Computed values

Crystal, Space group, System, Theory, Remark, Result
orthorhombic In3GaP3Sb, Amm2, "(0 1 0) facet, thickness t = 8.4 Å", HSE06, -, calculated energy gap 0.9 eV
monoclinic YSc4AlN6, C2/m, "(1 0 0) facet, thickness t = 14.2 Å", PBEsol, doubtful: the cell's symmetry or starting geometry may have kept it from a lower structure, γ_surf 2.8 J/m2
orthorhombic Pd4NiCuSn2, Pmmm, "substitutional Zn impurity at the Ni site, site fraction 1/4", r2SCAN, -, N(E) within ~0.4 eV of E_F 0.432 states/eV per atom
monoclinic N5S5Cl, C2/c, "substitutional I impurity at the Cl site, site fraction 1/4", SCAN+rVV10, doubtful: it includes the strain energy of another functional's geometry, ΔE_sub 0.7 eV
monoclinic Ag5Al7, Pm, "neutral Ag vacancy (site 2 of 5), 24-atom supercell, Al-rich conditions", PET-MAD-S 1.6 (machine-learned potential), -, formation enthalpy 0.7 eV
rhombohedral RhPt2Sn4, R-3m, -, PBEsol, -, calculated energy gap 0.0 eV
monoclinic Ba5SrS6, C2/m, -, PBEsol, -, E_f -2.2 eV atom⁻¹
Co2AlSi, -, "(110) thin film, thickness ≈ 8 Å, indices referred to the ordered cell, Zn substituted for the outermost Al", HISS, -, net spin moment 0.5 μ_B/atom
orthorhombic ScPdGa, Pnma, "(0 0 1) facet, thickness t = 7.5 Å", HSE06, -, calculated energy gap 0.0 eV
BaLaAu2Sn2, P-3m1, "(11-20) surface, 4.8 Å film", vdW-DF-C09, -, N(E) within ~0.2 eV of E_F 0.823 states/eV per atom
triclinic LaY3Cu4S4Te4, P1, -, r2SCAN, -, bulk modulus K 67 GPa
Cu3Sn, P63/mmc, -, PBEsol, -, N(E) within ~0.4 eV of E_F 0.278 states/eV per atom